Formula & Symmetry & Method & Remark & Formation energy from the elements [eV per atom] & measured \\
\hline
AlB2 (aluminum boride) & P6/mmm, hexagonal & PBEsol & - & -0.07 & formation enthalpy = -16 kcal/mol (298 K) \\
VMoS2Se2 & P-6m2, hexagonal & PBEsol & doubtful: it includes the strain energy of another functional's geometry & -0.83 & - \\